{"formula": "adsorbed Pt cluster of size n = 4 on Cu(111)", "case": "most stable 3D or vertical isomer", "xc": "r2SCAN+rVV10", "remark": "the heaped form may be barely stable, or a saddle", "shortest Pt-Pt distance in the cluster [Å]": 2.54, "shortest distance to a surface Cu atom [Å]": 2.44, "total Bader charge of the cluster [e]": -0.89, "cluster-projected net spin moment, Hirshfeld scheme [Bohr magnetons]": 1.7, "adhesion energy relative to the free cluster frozen in its supported geometry (positive = bound) [eV]": 8.86}
{"formula": "homoepitaxial Pt cluster of 5 atoms on Pt(111)", "case": "most stable of the structures adsorbed flat", "xc": "r2SCAN+rVV10", "shortest Pt-Pt distance in the cluster [Å]": 2.57, "shortest distance to a surface Pt atom [Å]": 2.59, "total Bader charge of the cluster [e]": -0.17, "cluster-projected net spin moment, Hirshfeld scheme [Bohr magnetons]": 0.9, "adhesion energy relative to the free cluster frozen in its supported geometry (positive = bound) [eV]": 12.52}
{"formula": "adsorbed Pt cluster of size n = 5 on Co(0001)", "case": "most stable 3D or vertical isomer", "xc": "RPBE", "shortest Pt-Pt distance in the cluster [Å]": 2.69, "shortest distance to a surface Co atom [Å]": 2.47, "total Bader charge of the cluster [e]": -1.32, "cluster-projected net spin moment, Hirshfeld scheme [Bohr magnetons]": 2.2, "adhesion energy relative to the free cluster frozen in its supported geometry (positive = bound) [eV]": 9.64}
{"formula": "5-atom Pt cluster on TiN(111) capped by 1 ML O occupying the N sites of the following layer", "case": "most stable 3D or vertical isomer", "xc": "r2SCAN+rVV10", "remark": "an idealized termination", "shortest Pt-Pt distance in the cluster [Å]": 2.46, "shortest distance to a surface O atom [Å]": 2.00, "total Bader charge of the cluster [e]": 0.39, "cluster-projected net spin moment, Hirshfeld scheme [Bohr magnetons]": 0.0, "adhesion energy relative to the free cluster frozen in its supported geometry (positive = bound) [eV]": 3.68}
{"formula": "adsorbed Pt cluster of size n = 2 on Mo(110)", "case": "most stable 3D or vertical isomer", "xc": "r2SCAN+rVV10", "shortest Pt-Pt distance in the cluster [Å]": 2.33, "shortest distance to a surface Mo atom [Å]": 2.49, "total Bader charge of the cluster [e]": -1.04, "cluster-projected net spin moment, Hirshfeld scheme [Bohr magnetons]": 0.0, "adhesion energy relative to the free cluster frozen in its supported geometry (positive = bound) [eV]": 5.93}
{"formula": "Pt_3 cluster on the clean MgO(100) surface", "case": "most stable of the structures adsorbed flat", "xc": "r2SCAN+rVV10", "shortest Pt-Pt distance in the cluster [Å]": 2.48, "shortest distance to a surface O atom [Å]": 2.06, "total Bader charge of the cluster [e]": -0.87, "cluster-projected net spin moment, Hirshfeld scheme [Bohr magnetons]": 0.1, "adhesion energy relative to the free cluster frozen in its supported geometry (positive = bound) [eV]": 4.10}
{"formula": "a 6-atom Pt cluster on bare TaC(100)", "case": "lowest heaped or upright form", "xc": "r2SCAN+rVV10", "shortest Pt-Pt distance in the cluster [Å]": 2.61, "shortest distance to a surface C atom [Å]": 1.98, "total Bader charge of the cluster [e]": -2.21, "cluster-projected net spin moment, Hirshfeld scheme [Bohr magnetons]": 0.0, "adhesion energy relative to the free cluster frozen in its supported geometry (positive = bound) [eV]": 17.60}
{"formula": "adsorbed Pt cluster of size n = 6 on Ru(0001)", "case": "most stable 3D or vertical isomer", "xc": "r2SCAN+rVV10", "shortest Pt-Pt distance in the cluster [Å]": 2.58, "shortest distance to a surface Ru atom [Å]": 2.50, "total Bader charge of the cluster [e]": -1.49, "cluster-projected net spin moment, Hirshfeld scheme [Bohr magnetons]": 0.0, "adhesion energy relative to the free cluster frozen in its supported geometry (positive = bound) [eV]": 16.74}
{"formula": "platinum cluster (n = 5) on a bare TaN(100) substrate in the distorted cubic phase", "case": "most stable of the structures adsorbed flat", "xc": "DFT-PBEsol", "remark": "a soft, vacancy-free slab, unlike the real crystal", "shortest Pt-Pt distance in the cluster [Å]": 2.58, "shortest distance to a surface Ta atom [Å]": 2.45, "total Bader charge of the cluster [e]": -2.56, "cluster-projected net spin moment, Hirshfeld scheme [Bohr magnetons]": 0.0, "adhesion energy relative to the free cluster frozen in its supported geometry (positive = bound) [eV]": 14.18}
{"formula": "a 3-atom Pt cluster on W(110)", "case": "lowest flat-lying form", "xc": "r2SCAN+rVV10", "shortest Pt-Pt distance in the cluster [Å]": 2.76, "shortest distance to a surface W atom [Å]": 2.51, "total Bader charge of the cluster [e]": -2.26, "cluster-projected net spin moment, Hirshfeld scheme [Bohr magnetons]": 0.0, "adhesion energy relative to the free cluster frozen in its supported geometry (positive = bound) [eV]": 16.25}
{"formula": "a 6-atom Pt cluster on bare α-Al2O3(0001)", "case": "lowest flat-lying form", "xc": "r2SCAN+rVV10", "remark": "the flat form may be barely stable, or a saddle; the flat form isn't level", "shortest Pt-Pt distance in the cluster [Å]": 2.49, "shortest distance to a surface O atom [Å]": 2.11, "total Bader charge of the cluster [e]": -0.71, "cluster-projected net spin moment, Hirshfeld scheme [Bohr magnetons]": 1.8, "adhesion energy relative to the free cluster frozen in its supported geometry (positive = bound) [eV]": 8.04}
{"formula": "a 6-atom Pt cluster on bare GaN(10-10)", "case": "lowest heaped or upright form", "xc": "r2SCAN+rVV10", "shortest Pt-Pt distance in the cluster [Å]": 2.49, "shortest distance to a surface N atom [Å]": 2.08, "total Bader charge of the cluster [e]": -0.43, "cluster-projected net spin moment, Hirshfeld scheme [Bohr magnetons]": 0.0, "adhesion energy relative to the free cluster frozen in its supported geometry (positive = bound) [eV]": 11.82}
{"formula": "adsorbed Pt cluster of size n = 3 on Ir(111)", "case": "most stable 3D or vertical isomer", "xc": "r2SCAN+rVV10", "shortest Pt-Pt distance in the cluster [Å]": 2.45, "shortest distance to a surface Ir atom [Å]": 2.49, "total Bader charge of the cluster [e]": -0.31, "cluster-projected net spin moment, Hirshfeld scheme [Bohr magnetons]": 0.0, "adhesion energy relative to the free cluster frozen in its supported geometry (positive = bound) [eV]": 8.75}
{"formula": "3-atom platinum nucleus on the surface of monolayer MoS2", "case": "most stable 3D or vertical isomer", "xc": "r2SCAN+rVV10", "shortest Pt-Pt distance in the cluster [Å]": 2.44, "shortest distance to a surface S atom [Å]": 2.21, "total Bader charge of the cluster [e]": 0.05, "cluster-projected net spin moment, Hirshfeld scheme [Bohr magnetons]": 0.0, "adhesion energy relative to the free cluster frozen in its supported geometry (positive = bound) [eV]": 3.52}